Compound  Space group  Case  Functional  Remark  Result
elementary step cyclo[CH(O)CHCH2CH2CHCH]* + O* -> cyclo[CH(O)CHCH2CHCHCH]* + OH* on the Rh(211) surface  -  -  optB88-vdW//rev-vdW-DF2  the same calculation in rev-vdW-DF2 missed its lab check  E_act vs. separately adsorbed reactants 1.01 eV
Mg-doped monoclinic Hf0.5Zr0.5O2 (P21/c) with Mg on 3.12% of cation sites and charge-compensating vacancies on 1.56% of O sites  -  epitaxial constraint: polar phase (111), biaxial strain +2%, orientation of lowest energy for this phase, 1 SQS, Zr16Hf15MgO63  r²SCAN  not checked against measurements  calculated energy band gap (counting any defect levels) 4.2 eV
elementary step SiHI* + * → SiI* + H* on C54-TiSi2(111) with Si termination  -  -  rev-vdW-DF2  this method missed its lab check  activation barrier relative to the adsorbed reactant 0.51 eV
initially bare MgO(100), after adsorbing 11.4 HBr per nm²  -  1.41 nm² cell  r2SCAN+rVV10  a rebuilt layer, which a real surface needn't reach  average Bader charge on added H atoms coordinated to 1 O 0.60 e; mean H-O bond length for added H bonded to 1 O 0.976 angstrom
ZrO2, polar orthorhombic Pca21 structure, O sublattice 3.12% vacant with no charge compensation  -  relaxed lattice, Zr32O62 simulation cell  HSE  not checked against measurements  calculated energy band gap (counting any defect levels) 2.2 eV
adsorbate-free W (110) facet  -  surface W atom (bonded to 10 W, and to Cl and Hf of the adsorbate; 0.1 Å above the adsorbate-free surface's top heavy atom; one of 3 alike) beside the adsorbed product of the step HfCl4 → HfCl3* + Cl*, θ = 0.88 nm⁻²  r2SCAN on r2SCAN+rVV10 geometries  the product may have lower forms  net Bader charge of the tungsten atom in the ground state 0.10 e; Bader charge on W in the core-hole state, including the charge of the hole -0.49 e; range (max − min) of W 4f7/2 shifts over like atoms in the initial-state approximation 0.06 eV
CoSi2  Fm-3m  free-standing 1.2 nm diameter [100] nanowire, 48 atoms per repeat, as Co16Si32, 300 K, current along the wire  PBEsol on rescaled r2SCAN geometries  not checked against measurements; functionals differ widely on its moments; its moments gain little, and may vanish with more k-points  ballistic conductance G_b with E_F shifted by -0.2 eV 5.79 G₀; ballistic conductance G_b with E_F shifted by -0.1 eV 5.76 G₀; ballistic conductance G_b with E_F shifted by +0.1 eV 5.18 G₀; ballistic conductance G_b with E_F shifted by +0.2 eV 7.37 G₀
the gas-phase silylation MoCl5 + SiH4 → Mo(SiH3)Cl4 + HCl  -  -  PBE0-D3(BJ)//ωB97X-D3(BJ) (ωB97X-V for some structures)  not checked against measurements  activation enthalpy at 298 K relative to the separated reactants on the doublet surface 65.0 kJ mol⁻¹
bare Ru(0001) versus amorphous Si3N4 with 4.3 NH2 and 4.3 NH per nm²  -  initial uptake of tricarbonyl(2,3-dimethylbutadiene)ruthenium after the inhibitor acetic acid (100 Pa; a full layer wherever it stays), precursor at 10 Pa  transition-state theory on rev-vdW-DF2//r2SCAN+rVV10 (no better than guessing on published processes)  this method missed its lab check on sticking probabilities; first steps on ideal surfaces, not a film's selectivity; one patch of a glass that a learned potential made; the slab has a lower form; this approach missed its lab check on selectivity; uptake on Ru(0001) is rough; uptake on Si3N4 may be too low  log10 of the uptake rate ratio of Ru(0001) to Si3N4 at 150 °C -10.5; log10 of the uptake rate ratio of Ru(0001) to Si3N4 at 250 °C -8.4; log10 of the uptake rate ratio of Ru(0001) to Si3N4 at 350 °C -5.9
aqueous [Ir(OH)3(H2O)3]⁺/[Ir(OH)3(H2O)3] redox couple  -  -  LC-ωPBE-D3(BJ)/SMD//B3LYP-D4 with no outer waters and a literature proton hydration energy  the same calculation in ωB97M-V/SMD missed its lab check; the method's mean absolute error on like measurements is 0.44 V  E°_red (vs. SHE) 0.52 V
low-density a-InGaZnO4 model with ρ = 5.24 g·cm⁻³  -  O atom (bonded to 2 In and 1 Ga; 2.76 Å from the defect) at an O vacancy (charge 0; the missing O was bonded to 1 In, 1 Ga and 1 Zn; nearest metals Zn at 1.7 Å, In at 1.7 Å, Ga at 2.8 Å, In at 3.1 Å and Ga at 3.3 Å)  r²SCAN  such values missed their lab check; a learned potential made the glass  ¹⁷O C_Q 4.62 MHz; asymmetry η_Q of the quadrupole coupling tensor 0.78
gaseous TiCp(OMe)3  -  name: (cyclopentadienyl)trimethoxotitanium  ωB97M-V//ωB97X-D3(BJ)  -  Ti 3d weight in the excess-electron MO of the relaxed anion 80 %; C 2p weight in the excess-electron MO of the relaxed anion 6 %; O 2p weight in the excess-electron MO of the relaxed anion 6 %; added-electron orbital character not attributable to occupied free-atom shells (geometry-optimized anion) 5 %; rms radius of the anion orbital holding the extra electron after geometry relaxation 1.3 angstrom
3C polytype of SiC (F-43m) with tellurium substituting for 3.7% of the silicon at a dopant density of 1.8×10²¹ cm⁻³  -  periodic impurity array (q = 0), undoped r2SCAN latt. params., site sym. -43m, w/o SOC  HSE06 on r2SCAN geometries  not checked against measurements; another form is close in energy, and other methods may prefer it  Fermi level relative to the conduction band minimum in the rigid-band model of the undoped host with the same number of electrons 1.082 eV; Fermi-level density of states N(E_F) for the same number of electrons in rigid host bands 5.9e+21 per eV per cm³
Si1 Zr1  Cmcm  Zr–vacancy pair on the Si sublattice  RPBE  not checked against measurements  binding energy E_b (Si vacancy and Zr on Si's site, energy released on pairing) 1.59 eV
gaseous RuCp(dmpd)  -  name: (cyclopentadienyl)(2,4-dimethylpentadienyl)ruthenium  B2GP-PLYP-D3(BJ)//ωB97X-D3(BJ)  not checked against measurements  vertical ionization potential 7.23 eV; adiabatic ionization energy 6.77 eV
neutral C atom interacting with a neutral Co atom in vacuum  -  most stable electronic state found, E = 0 for the dissociated atoms  scalar-relativistic Hartree-Fock  not checked against measurements  E_int at R = 1.4 Å 2.988 eV